Computed values

r²SCAN+rVV10 gives a freestanding (-111)-oriented monoclinic Hf₀.₅Zr₀.₅O₂ (P21/c) thin film with a thickness of 6 cation layers (alternating Hf and Zr planes, 2 H₂O adsorbed per 44 Å² cell on each surface) (remark: not checked against measurements; sensitive to the arrangement of H) a mean d(cation–OH) for OH bonded to 2 cations on the face with lower E_vac of 2.20 Å, an avg. Bader charge of 2-fold cation-coordinated OH on the slab face with lower E_vac of -0.70 e, an average bond length of H₂O bonded to 1 cation on the surface with the lower vacuum level of 2.27 Å and a mean net charge per H₂O from Bader analysis (bound to 1 cation, lower-vacuum-level face) of 0.02 e.